Crystal  Case  Theory  Remark  Result
GaMe3 adsorbed on amorphous SiO2 with 4.1 F per nm²  intact molecule, surface coverage 0.69 nm^-2  r2SCAN+rVV10  not checked against measurements; one small patch, and a learned potential made the glass; the surface is metastable, as it has a lower form  binding energy to the surface (negative if bound) -0.56 eV
CH₂ICH on Ru(0001)  -  rev-vdW-DF2  some starts fell apart, so it may be short-lived  minimum adsorbate–surface C–Ru distance 2.09 Å; minimum adsorbate–surface H–Ru distance 1.84 Å; minimum adsorbate–surface I–Ru distance 2.66 Å; length of the longest C-H bond within the adsorbed species 1.21 Å; C-C bond length of the adsorbed species 1.50 Å; intra-adsorbate C–I bond length 2.25 Å
thermal ALD of TiSi₂ films on a (021)-oriented, Si-terminated C49-TiSi₂ substrate (axes a < c < b) by successive exposures to TiI₄ and SiH₄  doses: 10 Pa for 2 s then 100 Pa for 10 s, with 5 s purges  a mean-field microkinetic model on optB88-vdW//rev-vdW-DF2 (worse than guessing on published processes)  this model missed its lab check; some by-products' volatility is assumed; self-limited growth  net number of Si atoms deposited per unit area per cycle at 300 °C 1.3 atoms/nm²; net number of Ti atoms deposited per unit area per cycle at 300 °C 0.65 atoms/nm²; net number of Si atoms deposited per unit area per cycle at 400 °C 3.5 atoms/nm²; net number of Ti atoms deposited per unit area per cycle at 400 °C 1.8 atoms/nm²
antipolar Pbca HfO₂ co-doped with 3.12% V on the cation sublattice and 1.56% N on the anion sublattice  σ = 0, single SQS configuration, Hf₃₁VO₆₃N  DFT (PBEsol)  not checked against measurements  ΔE vs. Pca2_1 -14.1 meV per formula unit